{"compound": "Co6PtNi", "space_group": "C2/m, no. 12", "system": "+2.4% [100] uniaxial strain", "method": "PBEsol", "net magnetic moment [μB per atom]": 1.39}
{"compound": "MgGeN2", "space_group": "Cm", "method": "PBEsol", "mean electron effective mass [electron masses]": 0.21}
{"compound": "GeTiO3", "space_group": "P4mm", "system": "at 8 GPa", "method": "SCAN", "volume [Å³ per atom]": 11.4}
{"compound": "SrAg2GeS3Se", "space_group": "P21, no. 4", "method": "PET-MAD-S 1.6 (machine-learned potential)", "transverse speed of sound in a polycrystal [km/s]": 1.827, "elastic Debye temperature [K]": 213.0}